Computed values

Task: estimate the DFT (PBE) result for orthorhombic V4Co2Ni2SiGe3 [Fmm2, #42].
Answer: ΔE_f -0.33 eV atom⁻¹